Computed values

According to DFT (r2SCAN), NaScNb(PO4)3 (R3c) has a P–O nearest-neighbor distance of 1.50 angstrom, a Nb–O nearest-neighbor distance of 1.96 angstrom, a Sc–O nearest-neighbor distance of 2.02 angstrom and a Na–O nearest-neighbor distance of 2.45 angstrom.
At the DFT (r2SCAN) level, TiIrAu (C2/m) shows a real dielectric function ε$_1$(633 nm) of 9.1 and an imaginary part of the dielectric constant at a wavelength of 633 nm of 28.
At the DFT (r2SCAN) level, Cu2 O6 Te1 Zn1 (C2/c, monoclinic) shows a m$_e$* of 6.10 mₑ.
At the DFT (r2SCAN) level, AgCrSnS3 (Cmcm) shows a shear modulus of 25.2 GPa, an elastic modulus (E) of 65.8 GPa, a Poisson's ratio of 0.31, a ρ$_{calc}$ of 4.91 g cm⁻³, a K of 53.3 GPa and an elastic anisotropy index Aᵁ of 1.2.
According to r2SCAN with spin–orbit coupling, C$_{30}$H$_{34}$P$_2$S$_2$ (P1, triclinic) has a VB spin splitting of 0.00 meV and a spin-orbit-induced spin splitting in the conduction band of 0.00 meV.
According to DFT (r2SCAN), B7 Nb3 Ni1 (Cmcm, orthorhombic) has a real dielectric function ε$_1$(633 nm) of -3.2 and an imaginary part of the dielectric constant at a wavelength of 633 nm of 26.
According to r2SCAN+U shifted to the HSE06 gap, Li1 O6 V3 (P1, triclinic) has a RI (long-wavelength limit) of 2.48, an optical permittivity ε$_{opt}$ of 6.16, a RI at 589 nm of 2.85, a long-wavelength Δn of 0.360, a birefringence Δn at 589 nm of 0.667 and a direct absorption edge (α = 1 μm⁻¹) of 2.32 eV.
According to DFT (r2SCAN), Al1 Sn2 Ti8 (C2/m, monoclinic) has an atomic volume of 17.9 A^3/atom.